When Cu<sub>4</sub>Ni (space group R-3m, rhombohedral) is calculated with PET-OMat-S (machine-learned potential), the shear modulus (Hill average) is 59.97 GPa, the Young's modulus (Hill average) is 159.4 GPa, the elastic constant C11 is 261.0 GPa, the elastic constant C12 is 112.6 GPa, the elastic constant C13 is 94.41 GPa and the elastic constant C33 is 272.5 GPa.